We ran HSE06 ΔSCF on r²SCAN geometries on the vacancy–H complex (V_O–H_i) in corundum (Al2O3) (charge +1, atom: Al with 5 O at 1.84 to 1.95 Å and 1 H at 1.91 Å, 1.9 Å from the defect) (remark: such values missed their lab check, which had only other elements; the H fills the vacancy) and found that its ΔE_B(Al 2p) relative to the perfect crystal is 0.53 eV.